Simulation summary

When AcPaPt₂Ge₂ [No. 164] is calculated with r2SCAN meta-GGA, the mean Bader charge (Ac) is 1.79 e, the mean Bader charge (Pa) is 1.86 e, the mean Bader charge (Pt) is -1.38 e and the mean Bader charge (Ge) is -0.44 e.